Calculated properties

Calculations on a neutral Te interstitial in LiGaTe2 [P-4m2] (32-atom cell, from the pure elements) with MACE-MPA-0 (machine-learned potential) yield an energy of formation of 1.0 eV. Calculations on a neutral As vacancy in Al1 As1 [I-4m2] (in-plane strain: +1.5% biaxial, plane: (001), cell size: 32 atoms, μ_As at the As-rich limit) with PET-OMat-S (machine-learned potential) yield an energy of formation of 3.8 eV. With DFT-PBE, we obtain for a neutral Se-on-S antisite (site 1 of 6) in TiMoS3Se [P3m1] (36-atom cell, from the pure elements) (remark: doubtful: it includes the strain energy of another functional's geometry) an energy of formation of 0.5 eV. With DFT-r2SCAN, we obtain for a neutral As vacancy (site 2 of 4) in ordered In0.6Al0.4As0.8Sb0.2 [Cm] (vs. pure elements, 30 atoms/cell) (remark: doubtful: it includes the strain energy of another functional's geometry) an energy of formation of 2.7 eV.